Simulation summary

With PBE+D3(BJ), we obtain for ordered GaTe0.5Se0.5 [P-6m2] a G_VRH of 17.82 GPa, a Hill Young's modulus E_H of 44.42 GPa, a C11 of 80.33 GPa, a C12 of 20.55 GPa and a C13 of 10.59 GPa.
With PBEsol, we obtain for SbNbTe4 [Imma] a formation enthalpy of -0.20 eV atom⁻¹.
With PBE0, we obtain for cubic AlN [F-43m] (+2% biaxial strain in the (111) plane) a calculated E_gap of 5.11 eV. Experiment gives unstrained AlN (zincblende, F-43m) a band gap of 5.4 eV (indirect).
Calculations on Mo3Al5 [P4/mmm] with LDA yield a DOS near E_F (about ±0.2 eV) of 0.726 states/eV per atom.
With PBEsol, we obtain for NaCsGeF6 [F-43m] (remark: without LO-TO splitting) a top zone-centre optical mode of 574 1/cm.
Calculations on Cs2Pt3S2Se2 [Fmm2] (+3% uniaxial strain along [100], other dimensions held) with PBEsol yield an orientationally averaged effective hole mass (harmonic average) of 1.026 mₑ, a strain energy per atom of 4.422 meV per atom and a tension-positive uniaxial stress of 1.699 GPa.
With rev-vdW-DF2, we obtain for MnFeP2S6 [C2] (+1.5% uniaxial strain along [010]) a maximum distance from S to its first-shell neighbors of 2.057 angstrom and a mean transverse strain ε_trans of -0.306 %.
With r²SCAN, we obtain for TiTaPt2Si4 [P2/m] a DOS near E_F (about ±0.2 eV) of 0.386 states/eV per atom.
With PBEsol, we obtain for W2MoO9 [Cmmm] (-1.6% biaxial strain in the (001) plane) a mean atomic volume of 14.6 A^3/atom.
With HSEsol, we obtain for σ-Ni2P2O7 [P21/c] (+2% biaxial strain in the (001) plane, other dimensions held) (remark: not the ground state) a magnetization M of 0.36 μ_B/atom.
Calculations on FeB-type TiSi (+1% uniaxial strain along [001]) with r²SCAN yield a mean atomic volume of 14.8 A^3/atom.
With PET-OMAD-S (machine-learned potential), we obtain for NaAg2SbS4 [I-42m] (at 2 GPa) a mean atomic volume of 23.3 A^3/atom.